We ran HSE06 on Cs6MgGe8 (Fmm2) and found that its magnetization M is 0.00 μB/atom.